First-principles data

compound, space group, method, V/N [Å³/atom]
Sr3S2Te, P-3m1, PBEsol+D3(BJ), 28.4